{"formula": "rocksalt-structured ZnO with 16.7% of its cation sites taken by Na and 16.7% by Y", "case": "0 GPa, Zn32Na8Y8O48 quasirandom supercell, single configuration", "xc": "r2SCAN+rVV10", "mean Bader charge of Zn [e]": 1.30, "mean Bader charge of Y [e]": 2.16, "mean Bader charge of Na [e]": 0.85, "mean Bader charge of O [e]": -1.37}